First-principles data

We ran HSE06 on Pt6AuMn (Fm-3m) (remark: not the ground state) and found that its bulk modulus is 222 GPa. We ran PET-OMat-S (machine-learned potential) on TaNb₂CN₂ (No. 8) and found that its bulk modulus is 303 GPa. When ZnAl₃ (No. 187) is calculated with HISS, the bulk modulus is 79 GPa. When gallium arsenate (No. 20) is calculated with PBEsol, the bulk modulus is 16 GPa. When ordered Zr₀.₅Ti₀.₅O₂Br₂ (No. 5) is calculated with MACE-MPA-0+D3(BJ) (machine-learned potential), the bulk modulus is 25 GPa. When Ag₂Ga₂GeO₆ (No. 12) is calculated with B3LYP, the bulk modulus is 116 GPa. We ran MACE-MPA-0 (machine-learned potential) on AuInSb (No. 166) and found that its bulk modulus is 63 GPa. We ran PBEsol on TiV₄W (No. 216) and found that its bulk modulus is 207 GPa. We ran LDA on SnHg₃Se₂Te₂ (No. 42) and found that its bulk modulus is 58 GPa. We ran PET-MAD-S 1.6 (machine-learned potential) on Ti₃NbAl₂N₂ (No. 156) and found that its bulk modulus is 148 GPa. When Ni₃Pd (No. 139) is calculated with EAM (force field), the bulk modulus is 157 GPa. We ran PBEsol on ordered PbGeS₁.₅Se₀.₅ (No. 166) and found that its bulk modulus is 63 GPa.